First-principles data

Task: estimate the RPA, on RPBE's structures result for the (31-1) surface of NiRhTe4 [C2/m] (sites: 2).
Answer: E_ads(O) from the RPA 2.10 eV

Q: What does RPA, on RPBE's structures give for the (110) surface of NbRh4In3 [Im-3m] (sites: 1)?
A: The E_ads(O) from the RPA is -1.18 eV, the E_ads^RPA(OH) is -1.18 eV and the RPA adsorption energy of O relative to that of OH is 0.00 eV.

Q: What does RPA, on RPBE's structures give for orthorhombic TaWB2 (111) [#38] (sites: 1)?
A: The E_ads(O) from the RPA is -1.25 eV.

Q: What does RPA, on RPBE's structures give for tetragonal Pd5TlS (001) [#123] (sites: 1)?
A: The E_ads(O) from the RPA is 1.75 eV, the E_ads^RPA(OH) is 0.75 eV and the RPA adsorption energy of O relative to that of OH is 1.00 eV.

Task: estimate the the study of adsorption in the RPA (on RPBE's orbitals and r2SCAN's structures) result for the (010) surface of BaSiN2 [Cmce] (sites: 1).
Answer: E_ads(O) from the RPA 1.00 eV, E_ads(S) from the RPA -0.79 eV and RPA adsorption energy of O relative to that of S 1.79 eV

Task: estimate the RPA, on RPBE's structures result for CrB-type YGe (010) [#63] (sites: 1).
Answer: E_ads(O) from the RPA -1.81 eV

Task: estimate the RPA, on RPBE's structures result for orthorhombic TlPb2Se3 (103) [#71] (sites: 1) (remark: relaxed again to a volume 10% larger than its try's).
Answer: E_ads(O) from the RPA 2.08 eV

Q: What does RPA, on RPBE's structures give for orthorhombic Y2Rh2Zn (001) [#71]?
A: The E_ads(O) from the RPA is -2.16 eV.

Q: What does RPA, on RPBE's structures give for orthorhombic SrPd (010) [#63] (sites: 1)?
A: The E_ads(O) from the RPA is -0.54 eV.

Q: What does RPA, on RPBE's structures give for rhombohedral Pr2Rh3Ge (11-23) [#166]?
A: The E_ads(O) from the RPA is -2.02 eV.

Task: estimate the RPA, on RPBE's structures result for rhombohedral Mg3Pd3Zn2 (10-11) [#160] (sites: 1).
Answer: E_ads(O) from the RPA -1.03 eV, E_ads^RPA(OH) -1.31 eV and RPA adsorption energy of O relative to that of OH 0.28 eV

Task: estimate the RPA, on RPBE's structures result for the (010) surface of YRhGa [Pnma].
Answer: E_ads(O) from the RPA -2.14 eV

Q: What does RPA, on RPBE's structures give for the (001) surface of Pt5PbSi [P4/mmm] (sites: 1)?
A: The E_ads(O) from the RPA is 1.20 eV.